Calculated properties

According to r2SCAN+U, Sr4Fe4O11 (Pnnm, orthorhombic) has an electron density-of-states effective mass of 1.1 m_0, an effective density of states for electrons at room temperature of 3e+19 cm⁻³, an energy difference from the first conduction band to the next with the same spin of 0.35 eV, an effective mass of a hole (m*h) of 1.3 m_0, a mh* (DOS) of 3.8 m_0 and a NV (300 K) of 1.9e+20 cm⁻³.

According to r2SCAN+rVV10, Rb2MgCdCl6 (R-3m, rhombohedral) has an electron density-of-states effective mass of 0.53 m_0, an effective density of states for electrons at room temperature of 9.7e+18 cm⁻³, a splitting between the lowest and second-lowest conduction bands of 0.75 eV, an effective mass of a hole (m*h) of 2.9 m_0, a mh* (DOS) of 6.4 m_0 and a NV (300 K) of 4e+20 cm⁻³.

According to r2SCAN, MgTeO4 (P2/c, monoclinic) has an electron density-of-states effective mass of 0.39 m_0, an effective density of states for electrons at room temperature of 6.2e+18 cm⁻³, a splitting between the lowest and second-lowest conduction bands of 2.24 eV, an effective mass of a hole (m*h) of 4.3 m_0, a mh* (DOS) of 5.8 m_0 and a NV (300 K) of 3.5e+20 cm⁻³.

At the r2SCAN+rVV10 level, K2PuO2Cl4 (C2/m) shows an electron density-of-states effective mass of 11 m_0, an effective density of states for electrons at room temperature of 9.4e+20 cm⁻³, an energy difference from the first conduction band to the next with the same spin of 0.15 eV, a ΔE from CBM to opposite-spin CBM of 0.30 eV, an effective mass of a hole (m*h) of 2.4 m_0 and a mh* (DOS) of 1.6 m_0.

At the r2SCAN+rVV10 level, Ca2Ga2Se2S3 (P-3m1, trigonal) shows an electron density-of-states effective mass of 0.21 m_0, an effective density of states for electrons at room temperature of 2.5e+18 cm⁻³, a splitting between the lowest and second-lowest conduction bands of 0.47 eV, an effective mass of a hole (m*h) of 1.4 m_0, a mh* (DOS) of 2.6 m_0 and a NV (300 K) of 1.1e+20 cm⁻³.

At the r2SCAN level, FePa2S6 (P2_1/c, monoclinic) shows an electron density-of-states effective mass of 8.2 m_0, an effective density of states for electrons at room temperature of 5.9e+20 cm⁻³, an energy difference from the first conduction band to the next with the same spin of 0.05 eV, an effective mass of a hole (m*h) of 1.4 m_0, a mh* (DOS) of 2.6 m_0 and a NV (300 K) of 1.1e+20 cm⁻³.

According to r2SCAN, Cd3UO6 (R-3, rhombohedral) has an electron density-of-states effective mass of 39 m_0, an effective density of states for electrons at room temperature of 6.2e+21 cm⁻³, a splitting between the lowest and second-lowest conduction bands of 0.12 eV, an effective mass of a hole (m*h) of 4.7 m_0, a mh* (DOS) of 14 m_0 and a NV (300 K) of 1.3e+21 cm⁻³.

At the r2SCAN+U level, Sr3FeMoO7 (I4mm, tetragonal) shows an electron density-of-states effective mass of 20 m_0, an effective density of states for electrons at room temperature of 2.3e+21 cm⁻³, an energy difference from the first conduction band to the next with the same spin of 0.00 eV, an effective mass of a hole (m*h) of 1.6 m_0, a mh* (DOS) of 2.7 m_0 and a NV (300 K) of 1.1e+20 cm⁻³.

According to r2SCAN+rVV10, C26H20N2O2S4 (P-1) has an electron density-of-states effective mass of 7.4 m_0, an effective density of states for electrons at room temperature of 5e+20 cm⁻³, a splitting between the lowest and second-lowest conduction bands of 1.66 eV, an effective mass of a hole (m*h) of 6.3 m_0, a mh* (DOS) of 5.5 m_0 and a NV (300 K) of 3.3e+20 cm⁻³.

At the r2SCAN+rVV10 level, CsCl2 (I4/mmm, tetragonal) shows an electron density-of-states effective mass of 4.8 m_0, an effective density of states for electrons at room temperature of 2.7e+20 cm⁻³, a splitting between the lowest and second-lowest conduction bands of 2.46 eV, an effective mass of a hole (m*h) of 1.4 m_0, a mh* (DOS) of 5.5 m_0 and a NV (300 K) of 3.2e+20 cm⁻³.

At the r2SCAN+rVV10 level, Cs4(SH)2Se (I4/mmm, tetragonal) shows an electron density-of-states effective mass of 0.50 m_0, an effective density of states for electrons at room temperature of 8.8e+18 cm⁻³, a splitting between the lowest and second-lowest conduction bands of 0.90 eV, an effective mass of a hole (m*h) of 7.2 m_0, a mh* (DOS) of 9.7 m_0 and a NV (300 K) of 7.5e+20 cm⁻³.

At the r2SCAN+rVV10 level, C6H4N2O6 (P2_1/c, monoclinic) shows an electron density-of-states effective mass of 13 m_0, an effective density of states for electrons at room temperature of 1.1e+21 cm⁻³, a splitting between the lowest and second-lowest conduction bands of 0.00 eV, an effective mass of a hole (m*h) of 3.0 m_0, a mh* (DOS) of 4.9 m_0 and a NV (300 K) of 2.8e+20 cm⁻³.